Calculated properties

[DFT-r2SCAN] Ca5Si3 (I4/mcm), anion: Si: ΔE_hydrolysis (to SiH4) = -2.97 eV per H₂O